| compound | space group | case | method | volume [Å³/atom] |
|---|---|---|---|---|
| MnZn4S5 | P3m1 | - | MACE-MPA-0 (machine-learned potential) | 20.6 |
| GaAl2PAs2 | P3m1 | under an applied pressure of 4.5 GPa | PBEsol | 20.9 |
| LaH3 | Fm-3m | - | SCAN | 10.8 |
| Nb3Ta3PtAl | R3 | - | PET-OMAD-S (machine-learned potential) | 16.9 |